First-principles data

At the transition-state theory on HSE06-D3(BJ)//r²SCAN+rVV10 level, tetrakis(dimethylamido)hafnium adsorbed on a full inhibitor layer of 1-octanethiol (bound by OctSH + OH* → C8H17S* + H2O; 4.2 per nm²), less one molecule per cell, on OH-terminated amorphous HfO<sub>2</sub> (6.7 OH nm⁻²) (lateral cell area: 1.19 nm²) (remark: not checked against measurements; one patch of a glass that a learned potential made; with estimated vibrations) shows a 150 °C rate constant for desorption as the intact molecule, as log10(k/s⁻¹) of 11.3 and a 250 °C rate constant for desorption as the intact molecule, as log10(k/s⁻¹) of 12.8.

According to transition-state theory on optB88-vdW//r²SCAN+rVV10, the reaction Ru(cymene)(chd) → Ru(chd)* + cymene* (Ru(cymene)(chd) = (1,3-cyclohexadiene)(p-cymene)ruthenium) at a full inhibitor layer of acetic acid (bound by AcOH → C2H3O2* + ½ H2; 5.6 per nm²), less one molecule per cell, on clean TiN(100) (1.78 nm² surface unit cell, gas-phase pressure of 10 Pa) (remark: not checked against measurements; from a constrained structure, not a true saddle; with estimated vibrations) has a lg(k/s⁻¹) for the reaction starting from the adsorbed state, 250 °C of -35.6.

According to transition-state theory on r²SCAN+rVV10, the reaction C3H7O* + H2 → iPrOH + H* at a full inhibitor layer of isopropanol (bound by iPrOH → C3H7O* + ½ H2; 3.8 per nm²) on bare Ru(0001) surface (1.57 nm² surface unit cell, gas-phase pressure of 10 Pa) (remark: this method missed its lab check on layers' densities and losses) has an Arrhenius activation energy for desorption of the gaseous product at 250 °C of 0.65 eV, a log10 A (s⁻¹) for desorption of the gaseous product at 250 °C of 17.0 and a log10[k<sub>des</sub>(product) (s⁻¹)] at 250 °C of 10.7.

According to optB88-vdW//r²SCAN+rVV10, HfCl4 adsorbed on a full inhibitor layer of octylphosphonic acid (bound by OctPO3H2 → PC8H18O3* + ½ H2; 5.4 per nm²), less one molecule per cell, on bare W(110) surface (lateral cell area: 1.48 nm²) (remark: not checked against measurements; the reference layer relaxed to a lower form) has a molecular ΔE<sub>ads</sub> (negative for binding) of -0.50 eV.

According to r²SCAN+rVV10, trihydrido(trimethylamine)aluminium adsorbed on a full inhibitor layer of (dimethylamino)trimethylsilane (bound by SiMe3(NMe2) + H* → SiC3H9* + C2H7N; 2.8 per nm²) on OH-terminated amorphous SiO<sub>2</sub> (4.1 OH nm⁻²) (lateral cell area: 1.45 nm²) (remark: not checked against measurements; one patch of a glass that a learned potential made; the slab has a lower form) has a molecular ΔE<sub>ads</sub> (negative for binding) of -0.43 eV.

At the optB88-vdW//r²SCAN+rVV10 level, the reaction RuO4 → RuO3* + O* on bare Cu(110) surface (lateral cell area: 1.08 nm²) (remark: not checked against measurements) shows an energy change from isolated reactants to adsorbed products, surface annealed of -3.79 eV.